Calculations on the 180° DW on (10-10) in wurtzite-type Al0.796B0.204N (zigzag IDB* wall, 1 random configuration, cell size 216 sites) with r2SCAN on r2SCAN+rVV10 geometries (remark: not checked against measurements; the path didn't fully converge) yield a mean barrier for the wall to move one step, held flat of 440 mJ/m².
With RPBE on r2SCAN+rVV10 geometries, we obtain for one Ru atom on a freestanding ML h-BN membrane with a single N-site vacancy (V_N) (remark: the same calculation in r2SCAN+rVV10 missed its lab check) a binding energy (at its deepest site, against the free atom, positive if bound) of 5.56 eV, an energy relative to the free atom (at the transition state for passing through) of -1.47 eV, an energy relative to an adatom on the pristine sheet (at its deepest site) of -5.21 eV and an energy relative to an adatom on the pristine sheet (at the transition state for passing through) of -1.12 eV.
Calculations on the reaction CH3NC* + O* → CH2NC* + OH* on W(110) with r2SCAN+rVV10//rev-vdW-DF2 (remark: the same calculation in rev-vdW-DF2 missed its lab check) yield an activation barrier from the separately adsorbed reactants of 1.95 eV.
Calculations on interstitial O paired with Ti substituting for Al in copper dialuminide [I4/mcm] (θ phase, 96-atom host supercell) with r2SCAN (remark: not checked against measurements; the interaction reaches far, so further shells and periodic images may matter; only an order of magnitude, with no vibrational entropy) yield a log10 of the equilibrium pairing constant (the pairs' concentration over the product of the lone atoms', all per host atom, in dilute solution at 100 °C) of 2.0 and a log10 of the equilibrium pairing constant (the pairs' concentration over the product of the lone atoms', all per host atom, in dilute solution at 400 °C) of 1.5.
Calculations on anatase TiO2 with 2 La for Ti and 1 O vacancy in 16 formula units (lowest arrangement found, stress-free, space group P1) with PBEsol (remark: not checked against measurements; the anatase cell is partly reconstructed; functionals give different space groups) yield a lowest zone-center optical phonon (47-atom cell, no LO-TO splitting) of 54 cm-1 and a highest zone-center optical phonon (47-atom cell, no LO-TO splitting) of 893 cm-1.
With PBEsol, we obtain for Si_Ir at the 1/2⟨110⟩ edge dislocation in iridium [Fm-3m] (1/2⟨110⟩(111) slip system, dislocation line along ⟨112⟩, one defect every 9.4 Å along the dislocation) a distance from Si to its nearest atom (in the bulk) of 2.69 Å and a Löwdin charge of Si (in the bulk) of -0.22 e.
With LAK on r2SCAN geometries, we obtain for a Zn atom (bonded to 5 O at 1.96 to 2.48 Å) in a-In–Ga–Zn–O with cation ratio In:Ga:Zn = 2:1:1 (melt-quench model no. 1, without defects) (remark: such values missed their lab check; a learned potential made the glass) a quadrupole coupling C_Q of ⁶⁷Zn of -11.0 MHz.
Calculations on W adatom on free-standing monolayer 2H-MoS2 with r2SCAN+rVV10 + spin-orbit coupling (remark: the same atoms are lower as another defect; such values missed their lab check) yield a transition level above valence band (+2/+1) of -0.50 eV, a transition level below conduction band (+2/+1) of 2.23 eV, a transition level relative to the vacuum level (+2/+1) of -6.62 eV, a transition level above valence band (+1/0) of 0.51 eV, a transition level below conduction band (+1/0) of 1.22 eV and a transition level relative to the vacuum level (+1/0) of -5.62 eV.
With r2SCAN-D4//PBE0-D3(BJ), we obtain for the gas-phase reaction NiI2 + H2 → NiHI + HI (remark: not checked against measurements; the saddle lies below the separated products; oxidative addition wasn't searched) an activation enthalpy at 298 K (one step, from separated reactants) of 134.6 kJ/mol.
Calculations on a 2-atom Co cluster on bare WC(0001), ending in W (lowest flat-lying form) with r2SCAN+rVV10 yield a shortest Co-Co distance within the cluster of 2.80 Å, a shortest distance to a surface W atom of 2.45 Å, a net Bader charge on the cluster of -0.44 e, a net Hirshfeld spin moment on the cluster of 3.8 μB and an adhesion energy against the free cluster frozen in this shape (positive if bound) of 7.35 eV.
Calculations on the bond scission of adsorbed MoH(CO)3 that gives Mo(CO)3* and H* on molybdenum (110) with harmonic transition-state theory on r2SCAN+rVV10//rev-vdW-DF2 (remark: the same calculation in rev-vdW-DF2 missed its lab check on barriers) yield a log10 of the forward rate constant in s⁻¹ (200 °C) of 10.3, a log10 of the forward rate constant in s⁻¹ (300 °C) of 10.9, a log10 of the forward rate constant in s⁻¹ (400 °C) of 11.2 and a log10 of the backward rate constant in s⁻¹ (300 °C, per site at unit coverages) of 6.3.
Calculations on an O atom (bonded to 2 Ga and 1 Zn; 2.89 Å from the defect) at interstitial H (charge +1; as a hydroxyl; nearest metals Ga at 2.4 Å, Zn at 2.6 Å, Zn at 2.7 Å, Zn at 2.8 Å and Ga at 3.2 Å) in a-In–Ga–Zn–O with cation ratio In:Ga:Zn = 1:3:6 with LAK on r2SCAN geometries (remark: such values missed their lab check; a learned potential made the glass) yield a quadrupole coupling C_Q of ¹⁷O of 4.90 MHz.
Calculations on vacancy-compensated Ba-doped HfO2 (monoclinic, P21/c) with 3.12% Ba on cation sites and 1.56% vacancies on O sites (Hf31BaO63 SQS supercell, one configuration, matched to the polar phase's (111) plane at 0% biaxial strain, own lowest-energy orientation) with r2SCAN+rVV10 (remark: the monoclinic phase is strongly distorted) yield a density of 9.834 g/cm³ and an effective polar phonon frequency of 275 cm-1.
Calculations on AlN in the layered hexagonal phase, with the layers constrained to be flat (lattice-matched in plane to wurtzite (0001), biaxially strained by -3%) with PBEsol (remark: not checked against measurements) yield a lattice constant a of 3.020 Å and a lattice constant c of 4.567 Å.
Calculations on a Ga atom (bonded to 5 O; 3.32 Å from the defect) at interstitial H (charge -1; as H on metal; nearest metals Ga at 1.6 Å, Zn at 2.5 Å, Zn at 2.8 Å, Ga at 3.1 Å and Ga at 3.2 Å) in amorphous InGaZnO4 (cooled at 270 K/ps) with LAK on r2SCAN geometries (remark: such values missed their lab check; a learned potential made the glass; usually not the lowest form at this charge) yield a quadrupole coupling C_Q of ⁷¹Ga of -12.0 MHz.
With PBEsol, we obtain for zinc blende ZnO with Cd on 41.7% of the cation sites (stress-free, one quasi-random Zn28Cd20O48 cell) (remark: not checked against measurements) an energy relative to the wurtzite phase of 10.1 meV per formula unit.
With r2SCAN+rVV10, we obtain for the initially clean (0001) facet of α-phase Al2O3 with HBr adsorbed to a surface density of 0.7 × 10¹⁴ molecules/cm² (lateral cell area of 1.37 nm²) a number of broken back bonds in the cell of 0.0.
With RPBE on r2SCAN geometries, we obtain for vacancy-mediated Co diffusion in niobium monocarbide [Fm-3m] (C-site substitutional–vacancy pair, vacancy also on the C site) (remark: not checked against measurements; the ideal crystal is unstable in this method) a solute-vacancy binding energy (positive if they attract) of 0.01 eV.
Calculations on a free-standing [110] nanowire (d = 0.98 nm) of titanium mononitride [Fm-3m] (24 atoms per unit cell, composition Ti12N12) with PBEsol on rescaled r2SCAN geometries (remark: a lower magnetic state may have been missed) yield a density of states at the Fermi level of 0.355 states/(eV atom).
Calculations on tetragonal P42/nmc ZrO2 with Lu substituting 18.8% of the cation sites and charge-compensating vacancies on 4.69% of the O sites (zero external stress, random alloy modelled by one Zr26Lu6O61 SQS) with r2SCAN+rVV10 (remark: this method missed its lab check; nearer to cubic than to tetragonal) yield a mean static permittivity (at fixed strain) of 35.0, a lowest principal static permittivity (at fixed strain) of 27.1, a middle principal static permittivity (at fixed strain) of 34.5 and a highest principal static permittivity (at fixed strain) of 43.3.
Calculations on electron-induced heterolytic cleavage of gas-phase VF into the V cation and the F anion with r2SCAN-D4//ωB97X-D3(BJ) (remark: not checked against measurements) yield a thermochemical threshold energy at 0 K of 9.32 eV.
Calculations on polar orthorhombic (Pca21) Hf0.5Zr0.5O2 with Al on 6.25% of the cation sites and compensating vacancies on 1.56% of the O sites (stress-free, one quasi-random Hf15Zr15Al2O63 cell, single domain, axis 1 the long one and 3 along the polarization as counted from fluorite) with r2SCAN+rVV10 yield a clamped-ion piezoelectric constant e33 of 0.56 C/m², an internal-strain part of the piezoelectric constant e33 of -1.93 C/m² and a clamped-ion elastic constant C33 of 448 GPa.
Calculations on the elementary step Si2Cl6* → SiCl2SiCl3* + Cl* on Si-terminated MoSi2(10-11) (hexagonal phase) with rev-vdW-DF2 yield a Si-Cl distance in the transition state (breaking bond) of 2.32 Å, a magnitude of the transition state's imaginary frequency (rigid slab) of 67 cm-1, a net Bader charge on the adsorbate in the transition state of -0.42 e and a zero-point correction to the forward barrier of -0.03 eV.
With PBEsol on HSE06 geometries, we obtain for Y on In's site in bixbyite In2O3 [Ia-3] (charge +1, spin 1/2, on the In site with 6 O at a mean 2.19 Å, about C2 symmetry, nucleus: Y with 6 O at 2.19 to 2.30 Å, part of the defect, 3.69 Å from the atom with the most spin) (remark: the isotropic part lacks core polarization) an isotropic ⁸⁹Y hyperfine coupling a of 0.16 MHz and an axial ⁸⁹Y hyperfine coupling b (A∥ = a + 2b) of 0.07 MHz.
Calculations on an added Mo atom in a-SiOCN (11% H) (q = +1, mean over supercells) with HSE06 on r2SCAN geometries (remark: not checked against measurements; the glass is a bond-switching model; an electronic state is unsure; a lower path may be missing) yield a barrier to migrate 10 Å from its lowest site of 1.97 eV.
Calculations on fluorine incorporated in place of oxygen in an amorphous oxide of In, Ga and Zn in the atomic ratio 3:1:2 (in place of an O atom that was bonded to four In atoms at 2.10, 2.18, 2.21 and 2.27 Å) with HISS (remark: a learned potential made the glass; not checked against measurements; one site in one model; includes a lasting rearrangement of the glass) yield a transition level below conduction band (+1/-1) of -1.26 eV.
With r2SCAN+rVV10, we obtain for TiO2 in the rutile structure with Ti partially replaced by Pb and Ta (1 and 2, respectively, in 8 formula units) (lowest in energy of the arrangements tried, relaxed to σij = 0, Cm space group) (remark: not checked against measurements) a largest displacement of O from its ideal site of 0.45 Å.
Calculations on O replacing C paired with Ti replacing Si in 4H-silicon carbide (4H, q = 0, Cs symmetry) with HSE06 at r2SCAN's lattice (remark: the ground state's spin is unsure) yield a mean distance from O to 2 Si neighbours (for the defect's O) of 1.694 Å.
With r2SCAN ΔSCF on r2SCAN+rVV10 geometries, we obtain for Ge(100)-(2×1), with one SH and one H on each dimer, and every SH on the same side of the row (remark: its lab check passed, but had no case like this; a 3p hole stands in for the 3d one) a core-level Ge 3d5/2 binding energy (interior line, about 6 Å deep, from the vacuum level, calibrated to one measured line) of 34.16 eV.
With transition-state theory on ωB97M(2)//PBE0-D3(BJ), we obtain for the gas-phase reaction Zn(NEt2)2 + NH3 → Zn(NH2)(NEt2) + HNEt2 (remark: not checked against measurements; the barrier from the reactants' complex may be much higher) a log10 of the rate per molecule in s⁻¹ under 100 Pa of the co-reactant (200 °C) of 0.6, a log10 of the rate per molecule in s⁻¹ under 100 Pa of the co-reactant (300 °C) of 1.0 and a log10 of the rate per molecule in s⁻¹ under 100 Pa of the co-reactant (400 °C) of 1.2.
Calculations on Pca2₁ ZrO2 with 12.5% Fe on cation sites, compensated by vacancies on 3.12% of O sites (no applied stress, random alloy modelled by one Zr28Fe4O62 SQS, single-domain, axis convention: 1 the longest axis, 3 parallel to P on the fluorite-referenced branch) with r2SCAN+rVV10 (remark: not checked against measurements) yield an elastic constant C11 of 297 GPa, an elastic constant C22 of 346 GPa, an elastic constant C33 of 348 GPa, an elastic constant C23 of 117 GPa, an elastic constant C13 of 85 GPa and an elastic constant C12 of 116 GPa.
With r2SCAN+rVV10, we obtain for rearranged NH2/NH-terminated amorphous Si3N4 after adsorption of 5.2 HF/nm² (lateral cell area of 1.16 nm²) (remark: a rebuilt layer, which a real surface needn't reach; from a provisional projection; one patch of a glass that a learned potential made) a mean H-N ICOHP (added H bonded to 1 N) of -8.94 eV and a mean H-N bond order ICOBI (added H bonded to 1 N) of 0.86.